At the DFT-LDA level, tetragonal Ag3Cl2F (No. 139) (remark: doubtful: it includes the strain energy of another functional's geometry) shows an energy of mixing from AgF and AgCl in the Fm-3m structure of -5.774 meV/atom.